Calculated properties

Compound, Symmetry, Method, Temperature coefficient of resistivity at 300 K [% per K], ρ(77 K) [uOhm cm], "ρ_wire (8 nm, 300 K, best of three axes) [uOhm cm]", Current-weighted MFP at 300 K [nm], "Transport relaxation time τ_tr (Drude model, 300 K) [fs]", κ_el at 300 K from the Wiedemann–Franz relation [W/m-K]
BaPt₃Cu₂ intermetallic, P6/mmm, r2SCAN, 0.35, 3.7, 41, 15, 20, 40